SCAN gives Al<sub>2</sub>GaN<sub>2</sub>As [P3m1] a DOS within ~0.2 eV of E<sub>F</sub> of 0.149 states/eV per atom.
Experiment gives Bi2GeO5 (orthorhombic, Cmc21) an optical gap of 3.35 eV (powder, nanostructure, from absorption edge near 370 nm, nanosheet microflowers, UV-vis diffuse reflectance). DFT-r2SCAN gives Bi<sub>2</sub>GeO<sub>5</sub> [Cmc2<sub>1</sub>] (+1.5% biaxial strain in the (100) plane, other dimensions held) a calculated E<sub>g</sub> of 2.99 eV.
MACE-MPA-0 (machine-learned potential) predicts that TiMnIrNi [Pmmm] (remark: not the ground state) has a ΔE<sub>f</sub> of -0.49 eV/atom.
BLYP predicts that FePb<sub>2</sub> [Fmmm] has a ΔE<sub>f</sub> of 0.35 eV/atom.